Simulation summary

the antipolar Pbca polymorph of HfO2 co-substituted with lanthanum (3.12% of metal sites) and scandium (3.12% of metal sites) and compensated by oxygen vacancies (1.56% of oxygen sites) (σ = 0, single SQS configuration, Hf30LaScO63) was studied in HSE06 on r²SCAN+rVV10 geometries (remark: not checked against measurements), where its highest occupied state relative to that of the ferroelectric Pca2_1 phase (anion alignment) equals -0.08 eV and its CBO with respect to the polar Pca21 phase, aligned at the anions equals 0.13 eV. Within r²SCAN+rVV10, interstitial O at the coincidence interface of Pnma NiSi(010) with two sheets of graphene (one solute in every 1.13 nm², 4:21 surface cells coincident, 12.6° twist, graphene lattice strained by 2.4% and 1%) (remark: the same calculation in r2SCAN missed its lab check; an idealized interface, with no sites tried inside the graphene) is found to have a Rice-Wang change in work of separation per solute atom, solute on the NiSi fracture surface (negative if embrittling) of -0.18 eV and a change in interfacial work of separation ΔW_sep per area, solute on the NiSi side after fracture of -0.03 J m-2. CH3C(CH)CH adsorbed on the Mo(110) surface was studied in rev-vdW-DF2, where its Bader charge on the adsorbate (net) equals -1.28 e, its work-function difference between the surface with and without the adsorbate, one adsorbate per 1.12 nm² equals -0.46 eV and its ω_max of the adsorbate (harmonic) equals 3019 cm-1. Within harmonic transition-state theory on rev-vdW-DF2, Cl atom transfer from adsorbed SiClOH to the Si-terminated Mo3Si(110) surface, leaving SiOH* (remark: this method missed its lab check on barriers) is found to have a base-10 logarithm of the forward reaction rate constant in s⁻¹ at 200 °C of 9.7, a base-10 logarithm of the forward reaction rate constant in s⁻¹ at 300 °C of 10.4, a base-10 logarithm of the forward reaction rate constant in s⁻¹ at 400 °C of 10.9 and a log10 of the site-normalized backward rate constant in s⁻¹ at unit coverages, 300 °C of 10.3. The Va_In–Ga_Zn complex in InGaZnO4 (P2/m, monoclinic) (Ga and Zn ordered in rows, charge -1, spin 1/2, on the In site with 6 O at a mean 2.19 Å, about Cs symmetry, nucleus: O with 1 Zn at 2.02 Å and 2 In at 2.22 to 2.23 Å, with the most spin) was studied in HSE06, where its isotropic part of the ¹⁷O hyperfine tensor equals -50.6 MHz, its anisotropic ¹⁷O hyperfine coupling constant b (A∥ = a + 2b) equals -133 MHz, its ¹⁷O quadrupole coupling constant equals -14.6 MHz, its electric field gradient asymmetry parameter equals 0.02, its N↑ − N↓ in the atom's Voronoi cell equals 0.927 electrons and its atomic s spin population ρs (PAW sphere) equals 0.013 electrons. Intact adsorbed Mo(CO)6 on fluorinated m-HfO2(-111) at a coverage of 18.3 F atoms nm⁻² (θ = 0.76 nm⁻²) was studied in r²SCAN on r²SCAN+rVV10 geometries (remark: the surface is metastable, as it has a lower form; a bond of the surface opens), where its vacuum level with the adsorbate relative to that of the adsorbate-free surface equals -0.54 eV. An O atom (bonded to 1 In, 1 Ga and 1 Zn; 2.98 Å from the defect) at an O vacancy (charge 0; the missing O was bonded to 2 In and 1 Zn; nearest metals In at 2.0 Å, Zn at 2.1 Å, In at 2.6 Å, In at 2.7 Å and Ga at 3.4 Å) in amorphous In-Ga-Zn oxide (In:Ga:Zn = 3:1:1) was studied in HSE06 on r²SCAN geometries (remark: such values missed their lab check; a learned potential made the glass; it may ionize in a larger cell), where its oxygen-17 quadrupolar coupling C_Q equals -3.08 MHz. Within transition-state theory on HSE06-D3(BJ)//r²SCAN+rVV10, the reaction Ga(CH3)3(g) + H* → Ga(CH3)2* + CH4(g) (exchange with a surface group; the molecule's C atom bonds to the surface group's H atom, and the rest of the molecule stays on the surface) at a surface P atom on H-passivated InP(001) with a 2×2 reconstruction (a single H on every dimer, surface cell of 1.39 nm²) (remark: not checked against measurements) is found to have a log₁₀ of the rate of crossing the barrier from the gas, per free site, in s⁻¹, at p = 1 Torr and T = 400 °C of 0.9, a log₁₀ of the rate of crossing the barrier from the gas, per free site, in s⁻¹, at p = 1 Torr and T = 550 °C of 0.8, a log₁₀ of the rate of crossing the barrier from the gas, per free site, in s⁻¹, at p = 1 Torr and T = 700 °C of 0.8, a log10 k_ads→TS (k in s⁻¹) at 400 °C of 5.5, a log10 k_ads→TS (k in s⁻¹) at 550 °C of 6.8 and a log10 k_ads→TS (k in s⁻¹) at 700 °C of 7.7. Within transition-state theory on HSE06-D3(BJ)//r²SCAN+rVV10, the reaction O-H* + SiH3Me → O-SiH2Me* + H2 (SiH3Me = methylsilane) on methylated amorphous SiO2 with 2.8 Si-CH3/nm² and 1.4 OH/nm² (model of SiOCH) (10 Pa gas pressure, 1.45 nm² cell) (remark: not checked against measurements; one patch of a glass that a learned potential made; the slab may have a lower form) is found to have a log10(k_des/s⁻¹) of the gaseous product at 250 °C of 12.5. Within optB88-vdW//rev-vdW-DF2, PH adsorbed on Pt(111) (remark: the same calculation in rev-vdW-DF2 missed its lab check) is found to have an energy of formation from PH3(g) and H2(g) of -2.20 eV. a 5-atom Cu cluster on bare RuAl(110) (unreacted with the surface) was studied in PBEsol (remark: the same calculation in r2SCAN+rVV10 missed its lab check), where its energy of the heaped or upright form less the flat-lying form equals 0.64 eV. antipolar Pbca-Hf0.5Zr0.5O2 with 6.25% of the host cations replaced by lanthanum and 1.56% of the oxygen sites left vacant to compensate (on a (111) polar-phase template at +3% epitaxial strain, in its own energetically favored orientation, one Hf15Zr15La2O63 quasirandom configuration) was studied in LDA (remark: not checked against measurements), where its pseudocubic short-axis length equals 5.093 angstrom, its intermediate edge length of the pseudocubic cell equals 5.096 angstrom and its longest pseudocubic axis equals 5.267 angstrom. gaseous Si(nPr)(OMe)3 (name: trimethoxy(propyl)silane) was studied in ωB97X-D3(BJ), where its θ_max(O–Si–O) equals 111 deg. Within r²SCAN+rVV10, NEt3 adsorbed on hydroxylated anatase TiO2(001), with 4.7 terminal OH per nm² (associative (non-dissociative) adsorption at 0.78 nm⁻²) (remark: the real surface's reconstruction is left out; at best metastable, as a reacted form is lower in r2SCAN+rVV10) is found to have a distortion energy of the surface on adsorption of 0.61 eV, an energy cost of distorting the adsorbate from its free geometry to its adsorbed geometry of 0.17 eV, an adsorbate-slab interaction energy, excluding deformation energies of -1.75 eV and a ΔEc,nl on adsorption (nonlocal dispersion term) of -0.57 eV. Within optB88-vdW//rev-vdW-DF2, the reaction SiCl2* → SiCl* + Cl* on Si-terminated hexagonal MoSi2(10-11) (remark: the same calculation in rev-vdW-DF2 missed its lab check; the saddle has no imaginary mode on a rigid slab; the surface itself rearranges) is found to have a forward barrier Ea,fwd, referenced to the adsorbed reactant of 0.22 eV and an Ea,app (from the gas-phase reactant) of -2.16 eV. The removal of one surface atom as SiCl2(g) on HCl-dosed-and-adsorbed Si(100)(2×1)-H (one H atop each dimer atom, 2.5 HCl taken up per nm²) (1.18 nm² supercell) was studied in RPBE//r²SCAN+rVV10 (remark: not checked against measurements; a rebuilt layer, which a real surface needn't reach; an upper bound), where its energy of removal at the most favourable site found, using surface ligands where any are needed equals 1.24 eV. Si-Si scission by NH3(aq) (Si model cluster: SiH(SiH3)2-SiH3) (direct mechanism with no adduct intermediate, 3 additional explicit waters, etchant concentration 1 mol/L) was studied in LC-ωPBE-D3(BJ)/SMD//B3LYP-D4 (remark: this method missed its lab check), where its ΔG of the reactant complex vs. separated reactants (25 °C) equals 28.6 kJ mol⁻¹, its Gibbs energy of the transition state relative to the separated reactants (Si-N forms, Si-Si breaks and H transfer, 25 °C) equals 160.7 kJ/mol and its ΔG(separated reactants → product complex) at 25 °C equals 21.8 kJ mol⁻¹. Within PBE0-D3(BJ)//ωB97X-D3(BJ), the gas-phase ion-pair formation e⁻ + TaO(OMe)2 → Ta(OMe)2⁺ + O⁻ + e⁻ (remark: not checked against measurements; a ground state's spin is unsure) is found to have a minimum energy thermochemically required for the reaction at 0 K of 12.76 eV. Within r²SCAN-D4/SMD//B3LYP-D4, Si–N bond cleavage in Si(NHSiH3)3-NH2 (a silicon nitride cluster model) by OH⁻ with N(CH3)4⁺ in aqueous solution (with 3 extra water molecules treated explicitly, 1 mol L⁻¹ preassembled etchant, via an associative pathway) (remark: this method missed its lab check) is found to have a ΔG of the reactant complex vs. separated reactants (25 °C) of 17.5 kJ mol⁻¹, a Gibbs energy of activation Δ‡G for TS1 measured from the isolated reactants (formation of the Si-O bond, 25 °C) of 48.7 kJ mol⁻¹, a ΔG of the first intermediate (adduct) vs. separated reactants at 25 °C of 20.8 kJ mol⁻¹, a G_rel of the 2nd TS (H transfer, 25 °C, reference: reactants at infinite separation) of 30.9 kJ mol⁻¹, a second-intermediate free energy referenced to the free reactants (adduct, 25 °C) of 1.5 kJ mol⁻¹ and a ΔG(separated reactants → Si-N cleavage TS3) at 25 °C of 3.3 kJ mol⁻¹. The point defect N_O in θ-Al2O3 (C2/m, monoclinic) (charge 0, spin 1/2, on the O site with 3 Al at a mean 1.79 Å, about Cs symmetry, nucleus: N with 3 Al at 1.82 to 1.91 Å, part of the defect and with the most spin) was studied in PBEsol on HSE06 geometries, where its ¹⁴N isotropic hyperfine coupling constant equals 18.6 MHz, its axial part b of the ¹⁴N hyperfine interaction (A∥ = a_iso + 2b) equals 36.3 MHz, its ¹⁴N NQCC equals 5.15 MHz and its N↑ − N↓ in the atom's Voronoi cell equals 0.779 electrons. HfCl adsorbed on Si-terminated HfSi(210) (axes b < c < a) was studied in rev-vdW-DF2 (remark: this method missed its lab check), where its formation energy, ΔE_form, using solid Hf, HCl gas and H2 gas as references equals -1.27 eV. Within r²SCAN, an O atom (bonded to 3 In and 1 Zn; 3.20 Å from the defect) at an O vacancy holding two H (charge 0; as two H on metals; the missing O was bonded to 3 In and 1 Zn; nearest metals In at 1.9 Å, In at 2.5 Å, In at 2.5 Å, Zn at 2.6 Å and In at 3.6 Å) in amorphous In-Ga-Zn oxide (In:Ga:Zn = 5:1:3) (remark: such values missed their lab check; a learned potential made the glass) is found to have an oxygen-17 quadrupolar coupling C_Q of 2.90 MHz and a quadrupolar asymmetry parameter ηQ of 0.15. PF3 adsorbed on Rh(211) was studied in detailed balance with unit sticking on rev-vdW-DF2 (remark: this method missed its lab check on binding energies), where its log10(k_des/s⁻¹) at 200 °C equals -2.3, its log10(k_des/s⁻¹) at 300 °C equals 0.9 and its log10(k_des/s⁻¹) at 400 °C equals 3.1. single-atom N adsorbate on the Ru(0001) facet was studied in optB88-vdW//rev-vdW-DF2 (remark: the same calculation in rev-vdW-DF2 missed its lab check), where its energy of formation from NH3(g) and H2(g) equals -0.38 eV.